DFT results

Task: estimate the DFT-PBE result for TaWMo$_{2}$Si$_{8}$ in I$\bar{4}$m2 (remark: doubtful: the average over energy may be far from the value at the Fermi level itself, and can even change the other way).
Answer: D(E) averaged from about 0.4 eV below to about 0.4 eV above E$_{F}$ 0.243 states/eV per atom